Relaxed structures from a DFT study of Ir on Si's site at the perfect screw dislocation in Si (Fd-3m)

They can include metastable forms and reference structures, such as a clean host or a free molecule. Learned potentials proposed many of the starting structures, and made any amorphous part.

The defect in the dipole's cell (IrSi575, net moment 1 μB), relaxed in r2SCAN:
576
Lattice="20.3435 -18.8596 1.9249 19.8426 18.8596 -1.9245 0 0 15.3992" pbc="T T T"
Si 28.894 9.82 -0.962
Si 13.285 8.966 -0.685
Si 26.659 9.083 -0.742
Si 13.281 6.61 -0.622
Si 15.504 9.773 -0.55
Si 24.413 13.01 -0.578
Si 17.767 5.877 -0.46
Si 24.44 5.945 -0.548
Si 19.985 6.684 -0.451
Si 19.975 9.04 -0.494
Si 22.197 9.843 -0.538
Si 15.502 12.131 -0.518
Si 22.19 12.202 -0.486
Si 17.721 12.934 -0.445
Si 17.796 3.523 -0.318
Si 17.699 15.289 -0.314
Si 19.91 16.104 -0.293
Si 26.619 -0.297 0.036
Si 15.742 0.366 -0.023
Si 22.338 0.425 -0.037
Si 39.055 0.385 0.008
Si 19.846 18.456 -0.046
Si 13.576 -0.451 0.052
Si 5.595 0.441 0.08
Si 28.768 0.546 0.221
Si 24.644 -3.498 0.412
Si 13.509 -2.809 0.362
Si 5.486 2.785 0.359
Si 34.522 3.473 0.383
Si 32.303 2.651 0.502
Si 11.323 -3.699 0.644
Si 26.841 -2.648 0.59
Si 7.718 3.508 0.61
Si 11.31 -6.018 0.717
Si 7.711 5.883 0.707
Si 30.021 6.678 0.836
Si 29.143 -9.033 0.925
Si 29.141 -6.667 0.851
Si 30.026 9.036 0.915
Si 9.058 -6.682 1.04
Si 9.926 9.016 0.977
Si 9.926 6.652 1.054
Si 31.355 -5.896 1.191
Si 27.746 3.704 1.217
Si 27.77 6.02 1.153
Si 12.161 9.762 1.195
Si 25.548 9.85 1.234
Si 31.344 -3.519 1.287
Si 14.412 5.846 1.349
Si 25.546 12.215 1.297
Si 6.764 -2.664 1.377
Si 12.207 2.679 1.353
Si 16.635 6.646 1.44
Si 23.33 6.701 1.398
Si 16.627 9.003 1.391
Si 23.322 9.061 1.37
Si 18.848 9.807 1.431
Si 14.378 12.914 1.395
Si 4.545 -3.486 1.498
Si 33.577 -2.8 1.532
Si 25.583 2.733 1.454
Si 14.429 3.487 1.495
Si 21.108 5.902 1.479
Si 18.838 12.162 1.474
Si 21.057 12.967 1.463
Si 10.29 -0.548 1.605
Si 18.924 2.737 1.639
Si 21.136 3.545 1.612
Si 21.028 15.321 1.603
Si 33.454 -0.456 1.811
Si 23.515 -0.322 1.92
Si 2.194 0.416 1.905
Si 12.409 0.355 1.886
Si 19.002 0.387 1.91
Si 35.684 0.36 1.91
Si 16.793 -0.429 1.959
Si 6.676 -0.339 2.027
Ir 25.675 0.45 1.981
Si 19.155 -16.122 2.178
Si 21.366 -15.307 2.201
Si 21.305 -3.519 2.218
Si 16.839 -2.781 2.19
Si 21.346 -12.951 2.333
Si 19.099 -6.691 2.342
Si 14.626 -3.586 2.292
Si 23.528 -2.692 2.279
Si 35.65 2.704 2.26
Si 4.36 3.574 2.285
Si 16.882 -12.217 2.37
Si 23.565 -12.149 2.41
Si 16.879 -9.857 2.422
Si 23.565 -9.791 2.445
Si 19.102 -9.051 2.383
Si 14.636 -5.94 2.42
Si 21.321 -5.881 2.356
Si 14.658 -13.023 2.458
Si 25.788 -6.63 2.525
Si 10.157 -2.772 2.511
Si 31.136 3.474 2.542
Si 12.418 -9.086 2.619
Si 25.785 -8.986 2.585
Si 12.421 -6.738 2.628
Si 28.032 -3.499 2.608
Si 28.023 -5.867 2.716
Si 28.69 0.566 2.741
Si 8.814 2.868 2.657
Si 31.147 5.842 2.685
Si 8.712 0.562 2.932
Si 28.894 9.828 2.895
Si 7.936 -5.866 3.032
Si 11.06 5.849 3.047
Si 32.505 -6.746 3.113
Si 28.883 2.86 3.058
Si 26.667 6.71 3.143
Si 26.664 9.07 3.136
Si 7.948 -3.497 3.153
Si 30.236 -2.768 3.233
Si 11.063 3.483 3.185
Si 13.285 6.635 3.233
Si 13.277 8.998 3.17
Si 24.457 5.894 3.303
Si 15.504 9.781 3.3
Si 22.195 9.835 3.308
Si 15.496 12.138 3.331
Si 24.409 12.999 3.261
Si 34.708 -3.59 3.448
Si 24.476 3.516 3.415
Si 17.76 5.869 3.387
Si 19.981 6.676 3.394
Si 19.972 9.032 3.353
Si 22.188 12.194 3.36
Si 17.715 12.941 3.406
Si 3.394 -2.718 3.481
Si 15.569 2.699 3.476
Si 17.786 3.513 3.525
Si 17.691 15.298 3.539
Si 36.921 -2.785 3.55
Si 22.255 2.759 3.556
Si 19.903 16.108 3.561
Si 26.735 -0.485 3.836
Si 3.24 -0.378 3.82
Si 20.134 -0.404 3.85
Si 36.865 -0.431 3.78
Si 15.614 0.357 3.832
Si 22.341 0.408 3.814
Si 32.438 0.356 3.844
Si 39.074 0.384 3.832
Si 19.828 18.458 3.826
Si 13.387 -0.458 3.933
Si 5.406 0.436 3.899
Si 22.493 -16.094 4.099
Si 18.026 -15.346 4.135
Si 17.96 -3.567 4.129
Si 20.173 -2.753 4.109
Si 30.293 -0.535 4.121
Si 13.495 -2.802 4.21
Si 5.473 2.795 4.211
Si 34.509 3.485 4.244
Si 18.005 -12.989 4.274
Si 24.687 -12.932 4.338
Si 20.225 -12.181 4.267
Si 20.22 -9.823 4.31
Si 15.759 -6.726 4.332
Si 22.439 -6.661 4.307
Si 17.978 -5.922 4.259
Si 24.649 -3.497 4.264
Si 13.535 -12.245 4.429
Si 15.758 -9.083 4.363
Si 22.443 -9.02 4.355
Si 24.662 -5.859 4.41
Si 32.283 2.682 4.38
Si 26.91 -12.152 4.511
Si 13.539 -9.89 4.497
Si 26.911 -9.797 4.526
Si 11.262 -3.525 4.458
Si 26.898 -2.758 4.459
Si 7.658 3.684 4.497
Si 11.268 -5.9 4.553
Si 7.67 6.003 4.574
Si 29.146 -6.689 4.708
Si 30.017 6.648 4.679
Si 29.141 -9.047 4.774
Si 9.93 9.023 4.831
Si 30.019 9.012 4.758
Si 9.052 -6.668 4.899
Si 9.924 6.665 4.9
Si 31.398 -6.019 5.024
Si 27.803 5.875 5.022
Si 31.41 -3.699 5.094
Si 27.806 3.496 5.116
Si 12.159 9.776 5.073
Si 25.533 9.87 5.08
Si 25.532 12.224 5.149
Si 6.773 -2.696 5.197
Si 12.216 2.65 5.23
Si 14.411 5.833 5.196
Si 23.327 6.687 5.235
Si 16.627 9.001 5.238
Si 23.319 9.051 5.211
Si 4.551 -3.503 5.336
Si 14.437 3.47 5.347
Si 21.104 5.902 5.325
Si 16.634 6.641 5.289
Si 18.85 9.805 5.278
Si 18.842 12.163 5.32
Si 14.381 12.915 5.254
Si 21.063 12.971 5.308
Si 33.593 -2.811 5.377
Si 25.58 2.763 5.367
Si 21.038 15.328 5.448
Si 8.692 0.532 5.454
Si 18.915 2.736 5.482
Si 21.127 3.547 5.455
Si 33.63 -0.451 5.673
Si 6.572 -0.372 5.732
Si 18.991 0.384 5.724
Si 25.667 0.425 5.712
Si 16.795 -0.433 5.756
Si 23.448 -0.383 5.779
Si 2.193 0.414 5.804
Si 35.804 0.361 5.757
Si 12.305 0.324 5.878
Si 19.161 -16.126 6.021
Si 21.374 -15.316 6.046
Si 16.831 -2.783 6.028
Si 14.62 -3.593 6.135
Si 21.292 -3.534 6.071
Si 23.508 -2.724 6.13
Si 35.668 2.701 6.099
Si 4.356 3.572 6.141
Si 21.351 -12.96 6.18
Si 16.879 -12.214 6.223
Si 19.098 -9.052 6.235
Si 19.093 -6.696 6.195
Si 21.313 -5.89 6.208
Si 14.656 -13.017 6.318
Si 23.57 -12.158 6.26
Si 16.876 -9.856 6.275
Si 23.564 -9.803 6.294
Si 14.634 -5.948 6.26
Si 12.407 -9.091 6.44
Si 25.791 -9.025 6.431
Si 12.41 -6.732 6.429
Si 25.786 -6.665 6.374
Si 8.824 2.754 6.364
Si 31.116 3.481 6.427
Si 28.031 -3.559 6.473
Si 10.166 -2.882 6.504
Si 31.132 5.85 6.547
Si 28.018 -5.911 6.583
Si 30.334 -0.582 6.658
Si 28.891 9.814 6.737
Si 10.271 -0.577 6.782
Si 7.919 -5.863 6.89
Si 30.267 -2.891 6.945
Si 11.043 5.847 6.892
Si 26.654 6.721 6.947
Si 32.502 -6.728 7.01
Si 7.917 -3.497 7.031
Si 11.032 3.478 7.008
Si 13.285 8.966 7.015
Si 26.657 9.071 6.958
Si 28.909 2.753 7.068
Si 13.281 6.61 7.077
Si 15.504 9.773 7.149
Si 24.413 13.009 7.12
Si 17.767 5.876 7.237
Si 24.441 5.918 7.158
Si 19.987 6.682 7.244
Si 19.976 9.038 7.203
Si 22.199 9.837 7.153
Si 15.502 12.131 7.182
Si 22.191 12.198 7.209
Si 34.706 -3.591 7.303
Si 3.413 -2.72 7.322
Si 15.585 2.706 7.334
Si 24.454 3.562 7.283
Si 17.721 12.934 7.254
Si 36.916 -2.783 7.41
Si 22.24 2.764 7.4
Si 17.796 3.521 7.377
Si 17.698 15.29 7.385
Si 19.91 16.105 7.406
Si 32.377 0.32 7.555
Si 22.281 0.412 7.647
Si 19.844 18.457 7.649
Si 13.577 -0.452 7.747
Si 3.369 -0.376 7.677
Si 20.079 -0.404 7.692
Si 26.659 -0.384 7.746
Si 36.859 -0.432 7.671
Si 15.744 0.364 7.669
Si 39.052 0.386 7.702
Si 5.595 0.441 7.78
Si 22.487 -16.092 7.96
Si 18.036 -15.341 7.979
Si 17.946 -3.565 7.977
Si 20.157 -2.755 7.957
Si 28.774 0.533 7.995
Si 18.01 -12.986 8.121
Si 20.229 -12.181 8.112
Si 17.966 -5.921 8.109
Si 24.644 -3.512 8.113
Si 13.508 -2.811 8.059
Si 5.486 2.785 8.059
Si 34.521 3.469 8.082
Si 24.689 -12.932 8.198
Si 20.222 -9.826 8.158
Si 15.751 -9.082 8.214
Si 22.443 -9.023 8.203
Si 15.747 -6.725 8.184
Si 22.436 -6.667 8.156
Si 32.301 2.647 8.202
Si 13.522 -12.231 8.283
Si 13.523 -9.866 8.345
Si 24.659 -5.869 8.255
Si 11.322 -3.701 8.342
Si 26.866 -2.708 8.27
Si 7.719 3.507 8.311
Si 26.905 -12.134 8.41
Si 26.909 -9.784 8.407
Si 11.309 -6.021 8.415
Si 7.711 5.882 8.409
Si 30.014 6.671 8.538
Si 29.148 -9.051 8.635
Si 29.151 -6.693 8.568
Si 30.022 9.03 8.615
Si 9.057 -6.686 8.739
Si 9.927 9.013 8.688
Si 9.927 6.649 8.76
Si 31.362 -5.907 8.892
Si 27.749 3.685 8.935
Si 27.763 6.005 8.86
Si 12.163 9.759 8.898
Si 25.547 9.85 8.931
Si 31.359 -3.532 8.988
Si 14.412 5.845 9.048
Si 25.546 12.215 8.995
Si 6.764 -2.664 9.076
Si 12.208 2.678 9.053
Si 16.636 6.645 9.138
Si 23.324 6.708 9.091
Si 16.627 9.002 9.09
Si 23.32 9.065 9.064
Si 18.848 9.806 9.128
Si 14.38 12.912 9.097
Si 4.545 -3.487 9.197
Si 33.586 -2.803 9.233
Si 25.565 2.793 9.219
Si 14.43 3.487 9.194
Si 21.105 5.904 9.178
Si 18.838 12.162 9.173
Si 21.057 12.966 9.158
Si 10.292 -0.548 9.304
Si 18.917 2.736 9.338
Si 21.128 3.548 9.311
Si 21.028 15.321 9.301
Si 33.47 -0.458 9.5
Si 23.333 -0.383 9.628
Si 2.192 0.417 9.603
Si 12.413 0.354 9.585
Si 18.985 0.387 9.609
Si 25.494 0.437 9.567
Si 35.694 0.36 9.603
Si 16.782 -0.431 9.657
Si 6.677 -0.339 9.727
Si 19.154 -16.122 9.875
Si 21.366 -15.306 9.899
Si 21.279 -3.54 9.917
Si 16.835 -2.783 9.889
Si 21.346 -12.951 10.032
Si 19.089 -6.701 10.041
Si 14.623 -3.588 9.991
Si 23.49 -2.725 9.969
Si 35.654 2.704 9.957
Si 4.36 3.575 9.985
Si 16.879 -12.221 10.07
Si 23.565 -12.149 10.11
Si 16.874 -9.862 10.122
Si 23.565 -9.791 10.145
Si 19.096 -9.058 10.082
Si 14.633 -5.943 10.12
Si 21.307 -5.895 10.055
Si 14.656 -13.026 10.158
Si 25.79 -6.63 10.226
Si 10.158 -2.773 10.21
Si 31.154 3.484 10.246
Si 12.414 -9.089 10.318
Si 25.785 -8.986 10.286
Si 12.418 -6.741 10.328
Si 28.039 -3.498 10.31
Si 28.027 -5.866 10.42
Si 8.815 2.867 10.357
Si 31.153 5.849 10.387
Si 28.8 0.565 10.513
Si 8.713 0.56 10.632
Si 28.895 9.832 10.594
Si 7.937 -5.866 10.731
Si 11.062 5.847 10.75
Si 32.509 -6.75 10.817
Si 28.907 2.873 10.774
Si 26.662 6.722 10.844
Si 26.664 9.078 10.836
Si 7.949 -3.497 10.851
Si 30.25 -2.775 10.928
Si 11.064 3.481 10.887
Si 13.286 6.634 10.934
Si 13.279 8.997 10.872
Si 24.438 5.939 11.015
Si 15.506 9.781 11
Si 22.192 9.841 11.004
Si 15.497 12.137 11.033
Si 24.409 13.001 10.959
Si 24.451 3.586 11.135
Si 17.759 5.87 11.087
Si 19.979 6.678 11.093
Si 19.971 9.035 11.052
Si 22.187 12.198 11.058
Si 17.716 12.941 11.107
Si 34.711 -3.591 11.152
Si 3.394 -2.718 11.179
Si 15.569 2.699 11.177
Si 17.785 3.513 11.227
Si 17.692 15.297 11.241
Si 36.923 -2.785 11.252
Si 22.244 2.77 11.258
Si 19.904 16.107 11.262
Si 26.77 -0.336 11.432
Si 3.238 -0.377 11.518
Si 36.87 -0.431 11.479
Si 15.616 0.357 11.537
Si 22.285 0.42 11.534
Si 32.5 0.359 11.548
Si 39.077 0.385 11.531
Si 19.827 18.457 11.528
Si 13.389 -0.457 11.635
Si 20.1 -0.401 11.562
Si 5.405 0.436 11.598
Si 22.493 -16.093 11.799
Si 18.029 -15.345 11.834
Si 17.955 -3.568 11.83
Si 20.165 -2.753 11.812
Si 30.385 -0.55 11.823
Si 13.496 -2.802 11.911
Si 5.473 2.795 11.91
Si 34.52 3.49 11.944
Si 18.006 -12.988 11.973
Si 24.687 -12.931 12.038
Si 20.227 -12.18 11.967
Si 20.221 -9.822 12.01
Si 15.757 -6.725 12.032
Si 22.439 -6.657 12.005
Si 17.975 -5.923 11.96
Si 24.638 -3.485 11.956
Si 13.539 -12.241 12.129
Si 15.758 -9.082 12.063
Si 22.444 -9.017 12.055
Si 24.661 -5.848 12.105
Si 26.855 -2.658 12.082
Si 32.299 2.684 12.079
Si 26.911 -12.15 12.211
Si 13.54 -9.887 12.197
Si 26.911 -9.795 12.227
Si 11.263 -3.524 12.158
Si 7.658 3.684 12.196
Si 11.269 -5.899 12.253
Si 7.671 6.003 12.273
Si 29.142 -6.673 12.415
Si 30.021 6.657 12.378
Si 29.137 -9.037 12.479
Si 9.93 9.026 12.53
Si 30.023 9.02 12.458
Si 9.053 -6.665 12.598
Si 9.923 6.667 12.6
Si 31.398 -6.02 12.726
Si 27.804 5.895 12.72
Si 31.406 -3.701 12.801
Si 27.81 3.522 12.812
Si 12.159 9.779 12.774
Si 25.532 9.878 12.779
Si 25.532 12.23 12.849
Si 6.774 -2.695 12.896
Si 12.218 2.648 12.931
Si 14.412 5.832 12.897
Si 23.314 6.719 12.941
Si 16.628 9 12.939
Si 23.313 9.074 12.915
Si 4.552 -3.502 13.034
Si 14.437 3.47 13.049
Si 21.099 5.91 13.028
Si 16.634 6.641 12.99
Si 18.851 9.806 12.979
Si 18.843 12.163 13.02
Si 14.38 12.915 12.955
Si 21.064 12.971 13.009
Si 33.592 -2.811 13.08
Si 25.577 2.803 13.058
Si 21.039 15.328 13.148
Si 8.692 0.531 13.153
Si 18.914 2.738 13.186
Si 21.123 3.555 13.161
Si 33.659 -0.452 13.384
Si 6.572 -0.372 13.431
Si 18.99 0.388 13.446
Si 25.667 0.464 13.359
Si 16.795 -0.431 13.468
Si 23.456 -0.365 13.461
Si 2.192 0.414 13.504
Si 35.825 0.362 13.464
Si 12.306 0.324 13.58
Si 19.163 -16.125 13.721
Si 21.375 -15.314 13.746
Si 16.834 -2.781 13.732
Si 14.622 -3.591 13.837
Si 21.295 -3.526 13.771
Si 23.509 -2.707 13.826
Si 35.673 2.703 13.801
Si 4.357 3.573 13.84
Si 21.353 -12.957 13.88
Si 16.884 -12.21 13.922
Si 19.101 -9.048 13.935
Si 19.096 -6.691 13.895
Si 21.316 -5.883 13.907
Si 14.662 -13.013 14.018
Si 23.572 -12.153 13.96
Si 16.88 -9.853 13.974
Si 23.566 -9.796 13.994
Si 14.636 -5.945 13.961
Si 12.41 -9.086 14.14
Si 25.793 -9.013 14.129
Si 12.412 -6.729 14.13
Si 25.786 -6.649 14.069
Si 27.992 -3.464 14.142
Si 8.823 2.754 14.063
Si 31.129 3.489 14.12
Si 10.167 -2.881 14.204
Si 31.139 5.858 14.244
Si 28.002 -5.845 14.269
Si 30.364 -0.577 14.333
Si 10.27 -0.576 14.482
Si 7.92 -5.86 14.59
Si 30.251 -2.877 14.64
Si 11.044 5.845 14.59
Si 26.655 6.737 14.645
Si 32.5 -6.725 14.713
Si 7.918 -3.495 14.731
Si 11.032 3.477 14.707
Si 28.92 2.779 14.756
Si 34.704 -3.59 15.006
Si 3.414 -2.72 15.022
Si 15.586 2.707 15.036
Si 24.455 3.595 14.974
Si 36.915 -2.783 15.112
Si 22.252 2.772 15.097
Si 32.39 0.327 15.256
Si 3.369 -0.376 15.377
Si 20.118 -0.395 15.404
Si 36.863 -0.433 15.382
Si 22.487 -16.092 15.66
Si 18.04 -15.338 15.68
Si 17.956 -3.558 15.679
Si 20.17 -2.745 15.661
Si 18.013 -12.984 15.821
Si 20.231 -12.178 15.813
Si 17.973 -5.915 15.81
Si 24.689 -12.93 15.897
Si 20.225 -9.821 15.857
Si 15.756 -9.077 15.914
Si 22.445 -9.017 15.903
Si 15.753 -6.72 15.884
Si 22.441 -6.659 15.855
Si 13.528 -12.225 15.981
Si 13.527 -9.861 16.045
Si 24.663 -5.858 15.953
Si 26.905 -12.13 16.108
Si 26.908 -9.779 16.103
